Computed values

formula  space group  case  method  remark  isotropic ²⁹Si hyperfine coupling a [MHz]  axial ²⁹Si hyperfine coupling b (A∥ = a + 2b) [MHz]
diamond cubic Si  Fd-3m  interstitial vanadium (V, which isn't a vacancy), charge 0, spin 5/2, about Td symmetry, nucleus: Si with 4 Si at 2.35 to 2.36 Å, 8.18 Å from the atom with the most spin, mean of 12 alike  HSE06  the ground state is unsure; the isotropic part lacks core polarization  -1.23  -0.08